Computed values

| Crystal | Case | Functional | Remark | NQCC C_Q for ¹⁷O [MHz] |
|---|---|---|---|---|
| non-crystalline Ga-Zn oxide of metal composition Ga:Zn = 1:2 | O atom (bonded to 2 Ga and 1 Zn; 3.84 Å from the defect) at interstitial H (charge +1; as a hydroxyl; nearest metals Zn at 2.3 Å, Zn at 2.4 Å, Ga at 2.5 Å, Zn at 2.8 Å and Zn at 3.0 Å) | LAK on r²SCAN geometries | such values missed their lab check; a learned potential made the glass | 4.82 |